Calculated properties

Calculations on a Pbcn GeO<sub>2</sub> (100) slab model (α-PbO<sub>2</sub> prototype, 6 cation layers, no substrate) (planes indexed using lattice constants 4.3, 5.3, 4.8 Å, after adsorption of 3 H<sub>2</sub>O on each face of the 25 Å² cell) with r2SCAN+rVV10 (remark: not checked against measurements) yield a relative energy (bulk P42/mnm rutile plus free H<sub>2</sub>O at 0 K taken as zero) of -83.2 meV per cation and a total energy of the uncleaved crystal relative to that of bulk rutile (space group P42/mnm) of 99.7 meV per cation.